Task: estimate the PBEsol result for P substituting for C in LaPt2B2C in I4/mmm (1 in 5).
Answer: electronic density of states near the Fermi level (within about 0.4 eV) 0.383 states/eV per atom

Task: estimate the SevenNet-0 (machine-learned potential) result for the KRh2P2 (100) surface in #139 (3.9 Å film).
Answer: specific surface energy 0.9 J m-2

Task: estimate the HSE06 result for the neutral zinc vacancy (V_Zn) (site 2 of 3) in Cd3Zn3S2Se4 in #6 (24-atom cell) (remark: doubtful: the run may have ended in a false, metastable or unconverged electronic or spin state).
Answer: calculated widest gap in the density of states around EF 1.805 eV and calculated E_gap (HOMO-LUMO) 0.000 eV

Task: estimate the r2SCAN result for a neutral tellurium interstitial (Te_i) in Cd6Se5Te in #25 (24-atom cell, from the pure elements).
Answer: formation energy 2.0 eV

Q: What does PBEsol+DMFT give for the (10-10) surface of Fe2Co in P-3m1 (10.3 Å film)?
A: The max. long-lived d moment (PM state) is 2.626 Bohr magnetons and the largest instantaneous d-shell magnetic moment is 2.816 Bohr magnetons.

Task: estimate the HSE06 result for a neutral interstitial nitrogen atom (N_i) in La3PSe2 in #164 (24-atom cell, from the pure elements) (remark: doubtful: it includes the strain energy of another functional's geometry).
Answer: formation energy -0.8 eV

Q: What does HSE06 give for the (11-20) surface of Pb4SnS5 in R-3m (8.3 Å film)?
A: The calculated smallest valence-to-conduction band gap at the same k-point is 1.660 eV.

Q: What does r2SCAN give for the YZr2Ga (110) surface in #63 (4.2 Å film)?
A: The specific surface energy is 1.6 J m-2.

Q: What does r2SCAN give for the In3AsS2 (010) surface in #71 (11.1 Å film)?
A: The specific surface energy is 0.3 J m-2.

Q: What does r2SCAN0+SOC give for LuIn8As9 in Cm (close pair)?
A: The calculated widest gap in the density of states around EF is 1.458 eV and the calculated E_gap (HOMO-LUMO) is 1.458 eV.

Task: estimate the PBEsol result for Rb2ReBr6 in #225 (remark: not the ground state).
Answer: volume 32 Å3/atom

Task: estimate the PBEsol result for CaMgN12 in #22 (remark: doubtful).
Answer: hole effective mass (harmonic mean over directions) 4.554 m_e

Q: What does HSE06 give for neutral antisite tellurium on the sulfur sublattice (Te_S) (site 1 of 3) in ordered ZnS0.6Te0.4 in #8 (30-atom cell)?
A: The calculated widest gap in the density of states around EF is 1.244 eV and the calculated E_gap (HOMO-LUMO) is 1.244 eV.

Task: estimate the r2SCAN result for AuBi2As in R3m.
Answer: a-axis lattice constant 4.049 Å and lattice constant c 22.26 Å

Q: What does MS0 give for neutral antisite yttrium on the indium sublattice (Y_In) (site 1 of 2) in KYIn2Br6 in #146 (30-atom cell)?
A: The total magnetization of the cell is 2 Bohr magnetons and the largest atomic spin magnetic moment is 0.511 Bohr magnetons.

Q: What does r2SCAN give for chromium incorporated on the iron sublattice (Cr_Fe) (next to 9 Fe and 3 Ni) in FeCo2Ni in #156 (11.1% Cr) (remark: doubtful)?
A: The a-axis lattice constant is 2.486 Å, the lattice constant c is 24.58 Å, the average bond length at the dopant site (12 nearest neighbors) is 2.528 Å and the relative change in volume per atom is 0.411 %.